Computed values

reaction MoO(acac)2(OH)* → MoO2(acac)2* + H* on Mo(321), acac: acetylacetonate by harmonic transition-state theory on optB88-vdW//rev-vdW-DF2 (remark: the same calculation in rev-vdW-DF2 missed its lab check on barriers) -> log10 of the forward rate constant in s⁻¹ (200 °C) 6.7, log10 of the forward rate constant in s⁻¹ (300 °C) 7.9, log10 of the forward rate constant in s⁻¹ (400 °C) 8.7
N(CH3)3(ads) → CH3N(CH2)CH3(ads) + H(ads) on the Ru(0001) surface by harmonic transition-state theory on RPBE//rev-vdW-DF2 -> log10 of the forward rate constant in s⁻¹ (200 °C) 6.0, log10 of the forward rate constant in s⁻¹ (300 °C) 7.2, log10 of the forward rate constant in s⁻¹ (400 °C) 8.1, log10 of the backward rate constant in s⁻¹ (300 °C, per site at unit coverages) 5.0, log10 of the reaction probability per collision from the gas (300 °C) -9.6
CH2CHCH* + O* → CH2CHC* + OH* step on the (111) surface of Ir by harmonic transition-state theory on optB88-vdW//rev-vdW-DF2 (remark: the same calculation in rev-vdW-DF2 missed its lab check on barriers) -> log10 of the forward rate constant in s⁻¹ (200 °C, per site at unit coverages) 0.0, log10 of the forward rate constant in s⁻¹ (300 °C, per site at unit coverages) 2.3, log10 of the forward rate constant in s⁻¹ (400 °C, per site at unit coverages) 4.0, log10 of the backward rate constant in s⁻¹ (300 °C, per site at unit coverages) 3.1
reaction Rh(acac)3* → Rh(CH3C(O)CHC(CH2)O)(acac)2* + H* on Rh(111) precovered with 2.5 CH3 per nm², 1.57 nm² cell, acac: acetylacetonate by harmonic transition-state theory on rev-vdW-DF2 (remark: this method missed its lab check on clean surfaces' barriers; the search may have missed a lower arrangement of the layer; may be too fast, as any rise to the separated fragments isn't counted) -> log10 of the forward rate constant in s⁻¹ (200 °C) 10.4, log10 of the forward rate constant in s⁻¹ (300 °C) 11.0, log10 of the forward rate constant in s⁻¹ (400 °C) 11.4
MoCl5(ads) → MoCl4(ads) + Cl(ads) on hexagonal MoSi2(10-11) (Si termination) by harmonic transition-state theory on r²SCAN+rVV10//rev-vdW-DF2 (remark: the same calculation in rev-vdW-DF2 missed its lab check on barriers; the surface itself rearranges; it probably has a faster way to split) -> log10 of the forward rate constant in s⁻¹ (200 °C) 9.8, log10 of the forward rate constant in s⁻¹ (300 °C) 10.4, log10 of the forward rate constant in s⁻¹ (400 °C) 10.8, log10 of the backward rate constant in s⁻¹ (300 °C, per site at unit coverages) 5.1, log10 of the reaction probability per collision from the gas (300 °C) 0.0